Computed values

pristine Si(001)(2×1), band of the symmetric Ge-H stretch of GeH3 bonded to Ge (one mode per cell) at the reacting site after the step GeH4(g) → GeH3* + H* (at neighbouring atoms of two dimers in one row (bare Ge and bare Ge)), cell covering 2.4 square nanometres by rev-vdW-DF2 (remark: the product may have lower forms) -> harmonic frequency 2043 cm^-1
α-cristobalite SiO2(101) surface with 4.9 single silanol groups per nm², band of the Si-O stretch of OH bonded to Hf and Si (mixed with the motion of the slab's own bonds; one mode per cell) at the reacting site after the step O-HfCl3* + N2H4 → O-HfCl2(NHNH2)* + HCl (earlier: HfCl4 binds at O-H and loses Cl as HCl), cell covering 1.6 square nanometres by GGA-PBEsol (remark: such values missed their lab check in r2SCAN+rVV10; the product may have lower forms) -> harmonic frequency 819 cm^-1